Calculated properties

At the RPBE on rescaled rev-vdW-DF2 geometries level, F substituting for one Si atom in the topmost atomic layer of Si-terminated C54 TiSi2(111) (axes a < b < c, F relaxes off the site) (remark: the same calculation in rev-vdW-DF2 missed its lab check on pure metals; the clean surface is partly reconstructed) shows a substitution energy of F for Si (F referenced to gas-phase HF minus ½ H2, Si to solid Si) of -0.74 eV and a segregation energy E_seg with respect to the same type of site at a depth of 4.4 Å (negative if this site is favoured) of -2.99 eV.
According to HSE06//r2SCAN+rVV10, the reaction O(surface) + F2(g) → 2 F(surface) + 1/2 O2(g) on surface obtained from bare a-HfO2 by exchanging 10.0 O per nm² for 2 F apiece (1.20 nm² cell) (remark: not checked against measurements; a rebuilt layer, which a real surface needn't reach; one patch of a glass that a learned potential made; the slab may be too thin) has a ΔE_r averaged over coverage from 0 to this value of -4.75 eV.
According to LAK ΔSCF on r2SCAN geometries, an In atom (neighbours O at 2.07, 2.08, 2.16, 2.41 and 2.61 Å; H at 1.92 Å; nearest metal Zn at 3.24 Å; 1.92 Å from the defect) at an O vacancy holding one H (charge +1; as H on metal; the missing O was bonded to 3 In; nearest metals In at 2.0 Å, In at 2.0 Å, In at 2.2 Å, Ga at 3.5 Å and Zn at 3.7 Å) in amorphous In-Ga-Zn oxide (In:Ga:Zn = 3:1:2) (remark: not checked against measurements; a learned potential made the glass; without the cell's charged background, about 0.2 eV higher per unit of positive charge) has an In 3d core-level shift (CLS) from the mean In binding energy in the pristine film of 0.32 eV.
At the LAK on r2SCAN geometries level, a Ga atom (neighbours O at 1.92, 1.96, 1.98, 2.00, 2.00 and 2.05 Å; nearest metal Ga at 2.86 Å; 4.53 Å from the defect) at an O vacancy (charge +1; the missing O was bonded to 2 In and 1 Ga; nearest metals Ga at 1.9 Å, In at 2.1 Å, In at 2.7 Å, Ga at 3.5 Å and Ga at 3.5 Å) in amorphous In-Ga oxide (In:Ga = 1:2) (remark: a learned potential made the glass; this form is never the stable one in HSE06) shows a s-projected atomic spin population (PAW sphere) of 0.001 electrons, a p spin population ρ_p inside the atom's PAW sphere of 0.000 electrons and a spin-up minus spin-down d occupation in the atom's PAW sphere of 0.000 electrons.
At the ωB97M-V//ωB97X-D3(BJ) level, gaseous TiMeF2 (name: difluoro(methyl)titanium) (remark: a ground state's spin is unsure) shows a Ti 3d weight in the excess-electron MO of the relaxed anion of 91 %, a fraction of the excess-electron orbital not spanned by the occupied free-atom shells at the anion equilibrium geometry of 5 % and a √⟨r²⟩ of the excess-electron orbital at the anion's equilibrium structure of 1.1 Å.
According to ωB97M-V//ωB97X-D3(BJ), gaseous W(CO)4(NH3) (name: amminetetracarbonyltungsten) (remark: not checked against measurements; far from the other functionals) has a first adiabatic ionization energy of 7.06 eV.
According to r2SCAN+rVV10, the reaction Ge-H* + AsH3 → Ge-AsH2* + H2 on Si0.5Ge0.5(100)(2×1) at 1 ML H coverage (one H on each dimer atom) (1.22 nm² cell) (remark: one random arrangement of the alloy) has a d_As-Ge (new bond, product state) of 2.44 Å.
At the DFT-HSE06 level, a substitutional S atom in diamond cubic Si (Fd-3m, cubic) (charge +1, spin 1/2, about C3v symmetry, nucleus: Si with 4 Si at 2.36 Å, 5.87 Å from the atom with the most spin, mean of 9 alike) (remark: the isotropic part lacks core polarization) shows an isotropic ²⁹Si hyperfine parameter A_iso of -12.8 MHz and a ²⁹Si anisotropic hyperfine parameter b (with A∥ = a + 2b) of -0.42 MHz.